Computed values

Al1 Sc2 (P63/mmc, No. 194)
functional: r²SCAN
magnetic moment per atom: 0.26 μ_B/atom

Ac1 H1 O1 (P4/nmm, No. 129)
functional: r²SCAN
magnetic moment per atom: 0.00 μ_B/atom

O7 P2 Sr2 (Pnma, No. 62)
functional: r²SCAN
magnetic moment per atom: 0.00 μ_B/atom

Eu1 N2 Ti1 (R-3m, No. 166)
functional: r²SCAN
magnetic moment per atom: 0.00 μ_B/atom